Formula & Symmetry & System & Theory & Remark & Result & measured \\
\hline
rock-salt GaTe & Fm-3m & - & GGA-PBEsol & - & elastic stiffness constant C44 16.23 GPa; Poisson's ratio (Voigt–Reuss–Hill average) 0.320; polycrystalline longitudinal elastic wave velocity v_l 3.600 km s⁻¹; polycrystalline transverse sound velocity 1.851 km s⁻¹; Debye temperature from elastic constants 212.7 K & GaTe (monoclinic, C2/m): Debye temperature 158 K \\
PbGe3SSe3 & Cm, monoclinic & -2.25% uniaxial strain along [010], other dimensions held & MACE-MPA-0 (machine-learned potential) & - & elastic strain energy 3.030 meV/atom; tension-positive uniaxial stress -1.774 GPa & - \\
Sn3ZrS7Te & P3m1, trigonal & +1.6% uniaxial strain along [1-100] & rSCAN & - & average DOS within approximately ±0.4 eV of the Fermi level 0.159 states/eV per atom & - \\
SnCu2GeS6 & R3, rhombohedral & - & MGGAC & - & average DOS within approximately ±0.2 eV of the Fermi level 0.629 states/eV per atom & - \\
FeSr2O3H & Immm, orthorhombic & - & HSE & - & volume per atom 13.2 Å^3/atom & - \\
ScLaNa2Te4 & P2/m, monoclinic & on the lattice of Na2YScTe4 & GGA-PBEsol & - & calculated energy gap 0.67 eV & - \\
Ga7P2As4Sb & R3m, rhombohedral & - & HSE & - & calculated lowest direct band-gap energy E_dir 0.546 eV; reciprocal of the direction-averaged inverse hole effective mass 0.194 m_0 & - \\
Ta6C3N & R3, rhombohedral & - & HSE & doubtful: it includes the strain energy of another functional's geometry & formation enthalpy -0.81 eV per atom & - \\
SbGaSe2Te & R3m, rhombohedral & at 4 GPa & rev-vdW-DF2 & doubtful: the average over energy may be far from the value at the Fermi level itself, and can even change the other way & average DOS within approximately ±0.2 eV of the Fermi level 0.304 states/eV per atom & - \\
CuGe4 & P3121, trigonal & - & r²SCAN & - & average DOS within approximately ±0.4 eV of the Fermi level 0.391 states/eV per atom & - \\
Al & Fm-3m & +3.38% shear strain between [001] and [110] & AM05 & - & average DOS within approximately ±0.2 eV of the Fermi level 0.380 states/eV per atom; average v_F 14.65 10⁵ m/s & - \\
AlMo3 & Fm-3m & - & GGA-PBEsol & - & volume per atom 15.1 Å^3/atom & - \\
CdB2O4 & I4/m, tetragonal & - & r²SCAN & - & volume per atom 10.2 Å^3/atom & - \\
Ga2Al4P3Sb3 & Pmm2 & - & DFT-LDA & doubtful: it includes the strain energy of another functional's geometry & formation enthalpy -0.27 eV per atom & - \\
PbIn2C & P63/mmc, hexagonal & - & GGA-PBEsol & - & wavenumber of the lowest-lying optical phonon at the Brillouin zone centre (negative if imaginary) 25.15 cm⁻¹ & - \\
Nb3Fe8Zn & P3m1 & - & r²SCAN & not the ground state & average DOS within approximately ±0.4 eV of the Fermi level 0.796 states/eV per atom; near-E_F spin polarization 4.80 %; maximum site-projected spin moment 2.277 μ_B & - \\
MoMnIr6 & P-6m2 & - & MACE-MPA-0 (machine-learned potential) & not the ground state & wavenumber of the lowest-lying optical phonon at the Brillouin zone centre (negative if imaginary) 85.05 cm⁻¹ & - \\
P2S3 & Pnma, orthorhombic & - & rev-vdW-DF2 & - & wavenumber of the lowest-lying optical phonon at the Brillouin zone centre (negative if imaginary) -87.87 cm⁻¹; onset energy of strong light absorption (abs. coeff. 10/μm) 1.722 eV; n(193 nm) 1.721; 193 nm extinction coefficient 1.836 & - \\
ordered Ge0.5Si0.5O2 & C2, monoclinic & - & r²SCAN & doubtful & reciprocal of the direction-averaged inverse hole effective mass 3.695 m_0 & - \\
KMn2H7 & Cmmm & - & TM & doubtful: it includes the strain energy of another functional's geometry & formation enthalpy 0.00 eV per atom & - \\
Sn6S2PoTe3 & C2/m, monoclinic & +2.25% uniaxial strain along [010] & SCAN & - & reflectance R at λ = 589 nm 67.27 %; 589 nm extinction coefficient 4.854; n(193 nm) 1.222; 193 nm extinction coefficient 1.425 & - \\
ScO2 & Fm-3m, cubic & - & vdW-DF2 & - & average DOS within approximately ±0.2 eV of the Fermi level 1.144 states/eV per atom; average v_F 2.493 10⁵ m/s; total energy with respect to the C2/m structure 270.3 meV/atom & - \\
PdCu2Al & P4/mmm & - & AM05 & - & calculated energy gap 0.00 eV & - \\
CsCrS2O8 & P-3 & - & PBEsol+U & doubtful & reciprocal of the direction-averaged inverse hole effective mass 6.401 m_0 & - \\